DFT results

formula & space group & case & lab value & theory & remark & result \\
\hline
Cd$_{2}$HgS$_{2}$Te & P3m1 & (11$\bar{2}$0)-oriented surface, 8.6 Å film & - & PW91 & - & CBM depth below vacuum 4.38 eV \\
ordered GaSe$_{0.5}$S$_{0.5}$ & - & neutral selenium-on-sulfur antisite defect in a sheet, 48-atom cell & - & DFT-LDA & - & CBM depth below vacuum 4.05 eV \\
BaSrNb2O6 & P4/mmm & neutral Ba-on-Nb antisite, 30-atom cell, from the pure elements & - & SevenNet-l3i5 (machine-learned potential) & - & energy of formation 1.85 eV \\
Sc$_{3}$GaInN$_{5}$ & Fmm2 & - & - & DFT (PBEsol) & - & theoretical bandgap energy 0.40 eV \\
Hf$_{2}$Sn$_{2}$S$_{3}$Te$_{3}$Se$_{2}$ & Pm & - & - & r²SCAN+D3(BJ) & - & volumetric mass density 6.199 g/cc; average nearest-neighbor distance ⟨d$_{NN}$⟩ 2.641 Å; lattice constant a 6.762 Å; unit-cell parameter b 3.742 Å; cell parameter along the c axis 13.05 Å; β (conventional cell) 92.93 deg \\
Ga$_{2}$AlBN$_{2}$P$_{2}$ & Pm & - & - & DFT (r2SCAN) & - & E$_{f}$ -0.48 eV per atom \\
Ga6P3As2Sb & P3m1 & neutral Ga-on-P antisite (site 2 of 3), 36-atom cell & - & DFT (PBE) & doubtful & net spin magnetization integrated over the cell 0.422 Bohr magnetons; maximum spin magnetic moment on a single atom 0.035 Bohr magnetons \\
Cd$_{2}$Hg$_{2}$SeTe$_{3}$ & R3m & - & - & Stillinger-Weber (force field) & without LO-TO splitting & ω$_{max}$(Γ) 219 cm^-1 \\
HgZnSeTe & R3m & neutral Te-on-Se antisite, 28-atom cell & - & LAK & - & theoretical widest DOS gap near the Fermi level E$_{F}$ 0.436 eV; theoretical HOMO-LUMO energy gap ΔE$_{HL}$ 0.436 eV \\
wurtzite GaAs & P63mc & (10-10) surface, 7.0 Å film & GaAs (F-43m): ionisation energy 5.4 eV & DFT (PBEsol) & - & ionisation energy 5.04 eV \\
SnSi5 & I-4m2 & neutral Si-on-Sn antisite, 30-atom cell, Si-rich & - & MS2 & doubtful: it includes the strain energy of another functional's geometry & energy of formation 0.13 eV \\
Al2TeSe & - & sheet & - & MS2 & doubtful & ionisation energy 5.43 eV \\
Hf$_{2}$ZrC$_{3}$ & Immm & (001)-oriented surface, 19.8 Å film & - & DFT (PBE) & - & work function φ 3.59 eV \\
tolbachite (CuCl$_{2}$) & C2/m & two-dimensional (2D) nanosheet, 1 layer & - & r²SCAN+D3(BJ) & - & net magnetic moment μ 0.33 μB/atom \\
SrAu$_{2}$ & P6/mmm & neutral native gold interstitial, 36-atom cell, Sr-rich & - & MACE-MPA-0 (machine-learned potential) & - & energy of formation 1.64 eV \\
RbFe$_{2}$As$_{2}$ & I4/mmm & - & - & DFT (PBEsol) & - & DOS near E$_{F}$ (about ±0.4 eV) 0.779 states/eV per atom; spin polarization ratio near the Fermi energy -55.46 %; maximum spin magnetic moment on a single atom 0.836 Bohr magnetons \\